First-principles data

1. Ac2O3 (P-3m1), neutral O interstitial, 30-atom cell, Ac-rich: hybrid DFT (HSE06) (remark: doubtful: it includes the strain energy of another functional's geometry) defect formation energy 5.92 eV
2. Pd6Sn2Si (P-62m): DFT (r2SCAN) lattice constant a 6.939 Å, lattice constant c 3.472 Å, density 10.37 g/cm³, mean distance to the nearest neighbour 2.553 Å, shortest distance between two atoms 2.431 Å
3. PtNiCu6 (C2/m), (0 1 0) face, 5.5-Å-thick slab: DFT (r2SCAN) mean distance to the nearest neighbour 2.482 Å, distance between the film's outermost nuclei 3.785 Å, shortest distance between two atoms 2.432 Å
4. WSi4C5 (R3m), silicon-site phosphorus (P_{Si}) (site 4 of 4), sublattice concentration 1/16: DFT (PBEsol) (remark: doubtful: the cells may differ in a second way, such as a distortion that only some of them made, so their differences needn't come from the stated change) density of states within about 0.4 eV of the Fermi level 0.228 states/eV per atom